First-principles data

According to MS2, ordered GeTe0.5S0.5 [P4/mmm, tetragonal] has a calculated band gap of 0.00 eV.
At the HSE06@PBE level, the (10-10) surface of Li6SbAs [R-3m] (6.5 Å film) shows a calculated band gap of 1.08 eV.